Simulation summary

Formula; Space group; Case; Functional; Remark; Result; expt.
MnCr2O4 (manganese chromite); F-43m; -; PBEsol; -; average electron effective mass 1.19 m0; -
P2 Pt1 Se6 Sn1; C2; uniaxial strain ∥ [001]: +0.5%; rev-vdW-DF2; -; average electron effective mass 0.53 m0; -
ordered Hf0.25Zr0.75O2; Pmmm; at a pressure of 6 GPa; optB88-vdW; -; volume 11 Å^3/atom; -
MnBr2 (manganese bromide); C2/m; at a pressure of 1.5 GPa; r²SCAN+rVV10; -; net magnetic moment μ 0.0 Bohr magnetons per atom; -
rock-salt TiN; Fm-3m; -; PBEsol; -; "lattice parameter a 4.206 Å; density 5.522 g/cm3; mean NN distance 2.103 Å; minimum distance from N to its nearest neighbors 2.103 Å; distance from nitrogen to the furthest atom in its first coordination sphere 2.103 Å"; a = 4.24 Å (fcc, bulk), density = 5.3 g/cm³ (listed as bulk density)
In5 N6 Sc1; R3; in the unit cell of In5AlN6; r²SCAN; -; "mean NN distance 2.101 Å; mean Sc-site bond distance (CN = 4) 2.072 Å"; -
Ge1 O8 Si2 Zr1; Cmm2; -; PBE; -; volume 10 Å^3/atom; -
SiO2; P6222; -; WC; -; total energy with respect to the P41212 structure 11.10 meV atom⁻¹; -
Ba2 O6 P1 Sb1; Fm-3m; -; PBE; -; minimum optical phonon frequency ω_min at the Γ point (imaginary modes negative) -153.5 cm^-1; -
Mg1 O4 Sc1 Y1; Aem2; at a pressure of 3 GPa; PBE; doubtful; hole effective mass m_h* harmonically averaged over directions 1.275 m0; -
Al2 B1 Ga1 N4; P3m1; -; PBE; -; "lattice parameter a 3.027 Å; unit cell dimension c 9.866 Å; density 4.040 g/cm3; mean NN distance 1.781 Å"; -
La2 Na2 O10 Ti3; I4/mmm; at a pressure of 2 GPa; r²SCAN; doubtful; hole effective mass m_h* harmonically averaged over directions 1.555 m0; -
Br1 I1 Ni1; -; sheet; PBE; doubtful; ionisation energy 5.0 eV; -
Ba1 C1 O1 Sn1; P3m1; at a pressure of 1 GPa; PBE; -; theoretical VBM–CBM gap 0.0 eV; -
Al2 Ga2 N3 Sb1; Pm; -1.5% biaxial strain parallel to (001); LDA; -; "electronic DOS in a window of about ±0.2 eV centered on the Fermi energy 0.092 states/eV per atom; ΔE vs. the undeformed cell 5.315 meV atom⁻¹; mean in-plane stress (negative in compression) -4.082 GPa"; -
Al1 N4 Sc2 Y1; Cm; +1.5% biaxial strain in (100), no Poisson relaxation; PET-OMAD-S (machine-learned potential); -; "ΔE vs. the undeformed cell 6.927 meV atom⁻¹; mean in-plane stress (negative in compression) 6.381 GPa"; -